{"formula": "UIr2Si2", "sg": "I4/mmm", "case": "Hf substituting for U, 1 in 6", "xc": "DFT (LDA)", "remark": "doubtful: it includes the strain energy of another functional's geometry", "ΔE_sub [eV]": -0.72}
{"formula": "Mo₄Cr", "sg": "I4/m, no. 87", "xc": "DFT-PBEsol", "DOS within ~0.2 eV of EF [states/eV per atom]": 0.686, "Hill shear modulus [GPa]": 121.3, "E_VRH [GPa]": 317.4, "single-crystal elastic constant C11 [GPa]": 451.1, "single-crystal elastic constant C12 [GPa]": 212.7, "single-crystal elastic constant C13 [GPa]": 167.0}
{"formula": "ZrIrP", "sg": "P6̄2m, no. 189", "case": "(101̄0) surface plane, 11.0 Å thick film", "xc": "DFT-PBEsol", "vacuum work function [eV]": 3.43}
{"formula": "Co₂AgAl₃", "sg": "P4/mmm, no. 123", "case": "(110) surface plane, 4.0 Å thick film", "xc": "DFT (r2SCAN)", "magnetization M [μ_B/atom]": 0.38}
{"formula": "In₆AlP₇", "sg": "R3m, no. 160", "case": "Pb substitutional on In (site 2 of 6), 1 of 18 replaced", "xc": "BEEF-vdW", "remark": "doubtful", "total magnetization of the cell [μB]": 0.249, "largest atomic spin magnetic moment [μB]": 0.028}
{"formula": "TaPd₆Cu₅", "sg": "Cmmm, no. 65", "xc": "DFT-PBEsol", "DOS within ~0.4 eV of EF [states/eV per atom]": 0.364, "Hill shear modulus [GPa]": 67.53, "E_VRH [GPa]": 181.5, "VRH Poisson's ratio": 0.344, "longitudinal sound velocity vl (polycrystalline) [km s⁻¹]": 4.931, "transverse acoustic velocity vT in polycrystalline form [km s⁻¹]": 2.404}
{"formula": "La₄B₂N₅", "sg": "C2/m, no. 12", "xc": "DFT-PBEsol", "lattice parameter a [Å]": 12.53, "b-axis lattice constant [Å]": 3.640, "lattice constant c [Å]": 9.090}
{"formula": "tantalum monoboride (TaB)", "sg": "Cmcm, no. 63", "case": "(100) surface plane, 9.8 Å thick film", "xc": "BEEF-vdW", "theoretical energy gap [eV]": 0.00, "lab value": "bulk TaB (Cmcm): band gap = 0 eV (a metal, no gap)"}
{"formula": "SrPdIn", "sg": "Pnma, no. 62", "case": "(001) surface plane, 16.9 Å thick film", "xc": "DFT-PBEsol", "DOS within ~0.2 eV of EF [states/eV per atom]": 0.590}
{"formula": "CsNiC₃N₃S₃", "sg": "P2₁/c, no. 14", "case": "neutral C vacancy defect (site 3 of 3), calculated in a cell of 44 atoms", "xc": "BEEF-vdW", "remark": "doubtful: the moment doesn't fit the electron count, so bands are partly filled on this k-mesh", "theoretical maximum bandgap in the neighbourhood of the Fermi energy [eV]": 0.295, "theoretical HOMO-LUMO gap [eV]": 0.019}
{"formula": "Rh2MoO6", "sg": "P42/mnm", "case": "(001) surface, 9.0 Å film", "xc": "hybrid DFT (HSE06)", "remark": "doubtful", "theoretical direct gap Eg,dir [eV]": 0.675}
{"formula": "Sr₂Rh₄GeSb₃", "sg": "P4̄m2, no. 115", "case": "neutral Rh antisite on the Sb site (4-fold site), calculated in a cell of 30 atoms", "xc": "DFT (r2SCAN)", "average outward relaxation of the first-neighbor shell around the defect [Å]": -0.052, "greatest distance moved by any host atom [Å]": 0.176}
{"formula": "Mn2Rh3Ge", "sg": "Cmmm", "case": "(010) surface, 12.8 Å film", "xc": "hybrid DFT (HSE06)", "remark": "doubtful: it includes the strain energy of another functional's geometry", "surface energy [J/m^2]": 1.80}
{"formula": "NaLi₂CrO₄", "sg": "I4̄2m, no. 121", "case": "Ca substitutional on Na, 1 of 4 replaced", "xc": "DFT (r2SCAN)", "total magnetization of the cell [μB]": 5, "largest atomic spin magnetic moment [μB]": 1.190}
{"formula": "Au₂InAl₃", "sg": "P4̄m2, no. 115", "xc": "DFT (r2SCAN)", "DOS within ~0.4 eV of EF [states/eV per atom]": 0.275}
{"formula": "Ti₂VCN₂", "sg": "I4/mmm, no. 139", "case": "Mo substitutional on vanadium, 1 of 5 replaced", "xc": "DFT (r2SCAN)", "ΔE_sub [eV]": 1.37}
{"formula": "InAl₄N₂P₃", "sg": "R3m, no. 160", "xc": "r2SCAN+rVV10", "theoretical energy gap [eV]": 0.18}
{"formula": "Ti₂Pd₂Sn", "sg": "R3̄m, no. 166", "case": "(0001) surface plane, 4.7 Å thick film", "xc": "vdW-DF", "DOS within ~0.2 eV of EF [states/eV per atom]": 1.355, "spin polarisation near the Fermi level [%]": 11.36, "largest atomic spin magnetic moment [μB]": 0.372}
{"formula": "Ti₂Nb₂CN₃", "sg": "P4mm, no. 99", "case": "O substitutional on N (site 3 of 3), 1 of 12 replaced", "xc": "MACE-MPA-0 (machine-learned potential)", "ΔE_sub [eV]": -1.30}
{"formula": "hexagonal magnesium boron nitride", "case": "Ge substitutional on N (4-fold site), 1 of 18 replaced", "xc": "hybrid DFT (HSE06)", "theoretical maximum bandgap in the neighbourhood of the Fermi energy [eV]": 0.682, "total magnetization of the cell [μB]": 1, "largest atomic spin magnetic moment [μB]": 0.314}
{"formula": "Sc₅SiS₅", "sg": "C2/m, no. 12", "case": "(100) surface plane, 16.5 Å thick film", "xc": "BEEF-vdW", "DOS within ~0.2 eV of EF [states/eV per atom]": 0.346}
{"formula": "In₅Ga₂AsSb₆", "sg": "Cm, no. 8", "case": "neutral Ga vacancy defect (next to 4 Sb), pure-element reservoirs, 42-atom supercell", "xc": "DFT-PBEsol", "E_f [eV]": 2.25}
{"formula": "SrNi4Ga2", "sg": "I4/mcm", "case": "(101) surface, 13.1 Å film", "xc": "r2SCAN+rVV10", "DOS within ~0.2 eV of EF [states/eV per atom]": 0.737}
{"formula": "HfZrCSb", "sg": "P63mc", "case": "neutral Sb interstitial, 32-atom cell", "xc": "DFT-PBEsol", "DOS within ~0.4 eV of EF [states/eV per atom]": 0.427}
{"formula": "CaLaPtSi", "sg": "Pm", "xc": "vdW-DF3-opt1", "DOS within ~0.4 eV of EF [states/eV per atom]": 0.709, "E_mix (ref. Ca₂PtSi and La₂PtSi, both P21/m) [meV per atom]": 1.325}
{"formula": "Ti3Cu4Al", "sg": "Pmm2", "case": "Pd substituting for Cu (site 3 of 3), 1 in 16", "xc": "DFT (r2SCAN)", "lattice parameter a [Å]": 3.035, "b-axis lattice constant [Å]": 6.211, "lattice constant c [Å]": 5.910, "mean dopant–neighbour distance over the 14 closest atoms [Å]": 2.804, "volume change per atom [%]": 0.780}
{"formula": "Mo2PtAl9", "sg": "R3", "case": "Ga substituting for Al (site 3 of 5), 1 in 36", "xc": "SOGGA", "DOS within ~0.4 eV of EF [states/eV per atom]": 0.400}
{"formula": "W₂Mo₂SSe₇", "sg": "P3m1, no. 156", "xc": "PBE0@PBE", "theoretical maximum bandgap in the neighbourhood of the Fermi energy [eV]": 1.764, "theoretical HOMO-LUMO gap [eV]": 1.764}
{"formula": "vanadyl molybdate (VMoO₅)", "sg": "P4/n, no. 85", "case": "Na substitutional on Mo, 1 of 4 replaced", "xc": "vdW-DF-cx", "DOS within ~0.4 eV of EF [states/eV per atom]": 0.310, "spin polarisation near the Fermi level [%]": -24.52, "total magnetization of the cell [μB]": 0.955, "largest atomic spin magnetic moment [μB]": 0.125}
{"formula": "BaSr₃S₄", "sg": "P4/mmm, no. 123", "case": "neutral Sr vacancy defect (site 2 of 2), calculated in a cell of 32 atoms", "xc": "RS-DDH", "theoretical HOMO-LUMO gap [eV]": 0.000, "total magnetization of the cell [μB]": 2, "largest atomic spin magnetic moment [μB]": 0.457}
{"formula": "Hf₂ZrTiN₄", "sg": "P3m1, no. 156", "case": "S substitutional on N (next to 6 Hf), 1 of 16 replaced", "xc": "DFT-PBEsol", "DOS within ~0.4 eV of EF [states/eV per atom]": 0.303}
{"formula": "Mg₂YAu₂", "sg": "I4/mmm, no. 139", "case": "(100) surface plane, 8.1 Å thick film", "xc": "PET-OMat-S (machine-learned potential)", "surface energy [J/m^2]": 0.82}